## BeCu₈Pt₁₆Lu₇ [Cm]
r2SCAN results
net moment: 0.00 μB/atom

## CdHg₂Se₂S [Cmc2₁]
r2SCAN+rVV10 results
bulk modulus: 56 GPa